crystal & system & theory & remark & result \\
\hline
La-doped polar orthorhombic Hf0.5Zr0.5O2 (Pca2₁) with La on 6.25% of cation sites and charge-compensating vacancies on 1.56% of O sites & (111) film, equibiaxial strain 0%, one SQS realization, cell contents Hf15Zr15La2O63 & PBEsol & not checked against measurements & unit-cell edge length a 5.267 Å; unit-cell parameter b 5.063 Å; c lattice parameter 5.107 Å \\
gaseous CuCp(OH)⁻ & singlet, rearranged, anion of: (cyclopentadienyl)(hydroxo)copper & ωB97X-D3(BJ) & - & Hirshfeld charge on Cu 0.28 e \\